{"formula": "monoclinic NbS2Br2", "sg": "C2/m, monoclinic", "xc": "PBE+D3(BJ)", "static permittivity": 6.9}
{"formula": "ferroelectric LiTaO3", "sg": "R3c, rhombohedral", "experimental value": "static permittivity 45 (single crystal)", "xc": "GGA-PBE", "static permittivity": 43.4}
{"formula": "SrTiO3", "sg": "R3m", "experimental value": "SrTiO3 (cubic, Pm-3m): static permittivity 310", "xc": "GGA-PBE", "static permittivity": 122.2}
{"formula": "hexagonal indium gallium aluminum oxide In2GaAlO6", "sg": "P-6m2, hexagonal", "xc": "GGA-PBEsol", "static permittivity": 11.4}
{"formula": "B1 KH", "xc": "GGA-PBEsol", "static permittivity": 7.8}
{"formula": "triclinic GaAl4AsSb4", "sg": "P1, triclinic", "xc": "GGA-PBE", "remark": "doubtful: it relaxed to a cell whose proportions differ from the given one's by over 8%", "static permittivity": 14.8}
{"formula": "trigonal scandium indium gallium nitride ScInGaN3", "sg": "P3m1, trigonal", "xc": "GGA-PBEsol", "static permittivity": 45.7}
{"formula": "rhombohedral Li9P2N", "sg": "R-3m, rhombohedral", "xc": "GGA-PBEsol", "static permittivity": 10.8}
{"formula": "Bi2O2IBr", "sg": "Pmn21", "xc": "GGA-PBEsol", "static permittivity": 28.0}
{"formula": "tetragonal Si5GeN8", "sg": "I-4, tetragonal", "xc": "GGA-PBE", "static permittivity": 9.8}
{"formula": "thortveitite-type Cd2V2O7", "xc": "GGA-PBEsol", "static permittivity": 13.7}
{"formula": "LaYP2O8", "sg": "I-4m2", "xc": "GGA-PBEsol", "static permittivity": 10.0}